| compound | symmetry | system | theory | remark | electron mobility along the c axis of a tetragonal, trigonal or hexagonal crystal [cm2/V·s] |
|---|---|---|---|---|---|
| CdKPrS4Zn | P3m1, No. 156 | carriers: electrons | PBEsol, with HSE06's band energies | not converged | 21 |